{"compound": "boron monosulfide", "space_group": "P6₃mc, hexagonal", "method": "r²SCAN", "remark": "doubtful: it includes the strain energy of another functional's geometry", "E − E(R-3m) [meV atom⁻¹]": 963.6}
{"compound": "AgBiTe2", "space_group": "R-3m", "system": "started as P-3m1", "method": "PBEsol", "remark": "doubtful", "E − E(R-3m) [meV atom⁻¹]": -6.20}
{"compound": "SrAg₃", "space_group": "P6₃/mmc, hexagonal", "method": "RPA@r2SCAN", "E − E(R-3m) [meV atom⁻¹]": -27.03}
{"compound": "SeS2", "space_group": "Pa-3", "method": "PET-OMat-S (machine-learned potential)", "remark": "doubtful: it includes the strain energy of another functional's geometry", "E − E(R-3m) [meV atom⁻¹]": 230.1}
{"compound": "Ba₂AuN", "space_group": "Cmcm, orthorhombic", "method": "MS-B86bl", "E − E(R-3m) [meV atom⁻¹]": 0.65}
{"compound": "Fe₃Ni", "space_group": "Cmmm, orthorhombic", "method": "r2SCAN+rVV10", "remark": "doubtful: it includes the strain energy of another functional's geometry", "E − E(R-3m) [meV atom⁻¹]": 14.33}
{"compound": "TaCo₃", "space_group": "I4/mmm, tetragonal", "method": "EAM (force field)", "E − E(R-3m) [meV atom⁻¹]": 7.03}
{"compound": "Hf₄Mo", "space_group": "Fmmm, orthorhombic", "method": "mBEEF", "remark": "doubtful: it includes the strain energy of another functional's geometry", "E − E(R-3m) [meV atom⁻¹]": 111.4}